- Sn3Se4 (R-3m): r2SCAN+rVV10 width of the energy range where the principal components of Re ε differ in sign 0.00 eV, avg. Im ε_inter for λ from 800 to 2500 nm 17
- zinc iron tantalum oxide Zn2FeTa2O8 (C2/c): r2SCAN+U mean atomic volume 11.4 Å^3/atom
- intermetallic Sr2Mg3Zn (R-3m): DFT-r2SCAN number of electrons in occupied 3d states per Zn atom 10, occupied Zn 3d band centre relative to E_F -7.05 eV
- gallium aluminum chromium oxide GaAlCr2O6 (R3): r2SCAN+U m_h (∥ ab) 5.9 mₑ, m*_h,∥c 2.2 mₑ